DFT results

the reaction H2O* + O* → 2 OH* on Al/Co-terminated CoAl(110) / harmonic transition-state theory on optB88-vdW//rev-vdW-DF2 (remark: the same calculation in rev-vdW-DF2 missed its lab check on barriers; a lower minimum lies just before the saddle) / log10(kf/s⁻¹) at 200 °C, per site at unit coverages: 13.0 / log10(kf/s⁻¹) at 300 °C, per site at unit coverages: 13.1 / log10(kf/s⁻¹) at 400 °C, per site at unit coverages: 12.9
AlMe2Cl adsorbed on fluorinated bixbyite Y2O3(111), with 3.1 bridging F per nm², molecular adsorbate, areal density 0.52 nm⁻² / r2SCAN+rVV10 (remark: not checked against measurements; counts from the monomer, though the vapour can be largely dimers) / ΔE_ads (negative means binding): -3.03 eV
rupture of the Si–N linkage upon HF₂⁻ attack on Si(OH)₃–NH₂ (a molecular model of silicon nitride) in aqueous media, 3 extra explicit H2O, [etchant] = 1 M, associative pathway / ωB97M-V/C-PCM//B3LYP-D4 (remark: this method missed its lab check; ωB97M-V's Si-N barriers are far below those from measured etch rates) / free energy of activation ΔG_act (25 °C, max. rise from reactants or any prior minimum): 37.9 kJ/mol / log₁₀(k_TST/s⁻¹) per bond (25 °C, [etchant] = 1 M): 6.1
gas-phase dissociation PCl2(OSiMe3) → PCl(OSiMe3) + Cl / ωB97M-V//ωB97X-D3(BJ) (remark: not checked against measurements) / BDE at 0 K: 3.58 eV